Simulation summary

r²SCAN run on TmB12C2 (Immm) (remark: 4f moments left out) finished: total magnetic moment per atom = 0.00 μB per atom
r2SCAN+rVV10 run on Ir2O7Ru (Immm) (remark: the magnetic order is undecided) finished: maximum on-site magnetic moment = 0.25 Bohr magnetons, μ0M = 0.00 T, magnitude of the spin polarisation of the Fermi-level density of states = 0.00 %, energy advantage of parallel spin alignment over the best alternative arrangement = -1 meV per magnetic atom
the learned potential PET-MAD, at its own relaxed structure and not DFT's run on O6Sc2SnZr (P-1) finished: equilibrium volume predicted by a machine-learned interatomic potential = 13.41 Å³ per atom, formation energy from a machine learning potential at its own optimized geometries = -3.209 eV per atom, MLIP energy above competing phases (MLIP-relaxed structures) = 136 meV/atom
r2SCAN+U run on KCuMnF6 (P42/mmc) finished: E_form = -2.56 eV per atom
r²SCAN run on Zr5FeAu2 (I4/mcm) finished: total magnetic moment per atom = 0.00 μB per atom
r2SCAN+rVV10 run on Cu2O4SnZn (C2/c) finished: E_form = -1.30 eV per atom
the RPA on the bulk modulus (on r2SCAN's orbitals) run on O2Si (Fd-3m) finished: random phase approximation (RPA) bulk modulus B = 156 GPa [experimental value: O2Si (amorphous): bulk modulus 36 GPa (293 K, vitreous silica aged at 1000 C)]
r2SCAN+U run on BaCr2O6Ti (Cmcm) finished: volumetric mass density = 4.53 g cm⁻³
r²SCAN run on Cr3Ni3Pd (P4/mmm) finished: V/N = 12.3 Å³ per atom
r²SCAN run on Ag5In2La (Pm) finished: V/N = 21.3 Å³ per atom
revTPSS run on Co4Mn3Ta (I4/mmm) finished: E_form = -0.09 eV per atom
r2SCAN+rVV10 run on PS6ScZr (C2/c) finished: total magnetic moment per atom = 0.00 μB per atom
r²SCAN run on Co3Ge4MnNi4 (Pnnm) finished: total magnetic moment per atom = 0.11 μB per atom
r²SCAN run on Al3CoMnNi5 (R3m) finished: V/N = 11.6 Å³ per atom
HSE run on GdAsO3 (Cm) finished: calculated electronic band gap = 4.23 eV
r²SCAN run on Cr2MoO7 (Cm) finished: G = 59 GPa, tensile modulus = 156 GPa
HSE run on Cr2SSe2 (C2/c) finished: calculated direct band gap = 0.69 eV
HSE run on CoGeS3 (C2221) finished: calculated electronic band gap = 2.76 eV
r²SCAN run on NiPd6Sb(100) (P4/nmm) finished: surface formation energy = 1.51 J/m^2
r²SCAN run on monoclinic O2W, spin-unpolarized finished: volumetric mass density = 10.81 g cm⁻³, E_coh per atom = 6.43 eV per atom [experimental value: O2W (P21/c): cohesive energy 6.71 eV per atom (heats of formation); O2W (δ, P21/c): density 10.82 g/cm³ (theoretical (X-ray) density)]
r²SCAN run on CaMgPb(100) (Pnma) finished: surface formation energy = 0.72 J/m^2
r2SCAN+U run on NiO5Sr3 (I4/mmm) finished: E_form = -2.18 eV per atom
r²SCAN run on Fe3PtAl3Si (R3) finished: volumetric mass density = 7.56 g cm⁻³, energy relative to competing phases = 137 meV/atom, E_coh per atom = 4.78 eV per atom, N(EF) = 0.40 per eV per atom
SCAN run on NbO6RuSr2 (I4122) finished: maximum on-site magnetic moment = 0.60 Bohr magnetons, μ0M = 0.09 T, magnitude of the spin polarisation of the Fermi-level density of states = 100 %, energy advantage of parallel spin alignment over the best alternative arrangement = 5 meV per magnetic atom
r²SCAN run on Co12PtRh3 (Im-3m) finished: V/N = 12.0 Å³ per atom
r²SCAN run on La3Ag3Al2 (P4/mmm) finished: V/N = 24.9 Å³ per atom
G0W0 from HSE06 with spin-orbit coupling run on CdSnSr (P63mc), start: HSE06 finished: classification margin from one-shot GW = 0.19 eV, signed inversion gap at the G0W0 level (negative when bands are inverted) = -0.19 eV, lasting inversion energy from one-shot GW = -0.19 eV
r2SCAN+rVV10 run on C3GaN5 (Pm) finished: V/N = 14.0 Å³ per atom
r2SCAN+rVV10 run on AsBaFMg (P63mc) finished: V/N = 24.3 Å³ per atom
r²SCAN run on Mn2MoSi (Fm-3m) finished: total magnetic moment per atom = 0.00 μB per atom
r2SCAN+rVV10 run on Ag2BiIO6 (R3) finished: volumetric mass density = 7.86 g cm⁻³, energy relative to competing phases = 52 meV/atom, E_coh per atom = 3.29 eV per atom
r²SCAN run on SrAgNbO4 (Cc) finished: V/N = 14.5 Å³ per atom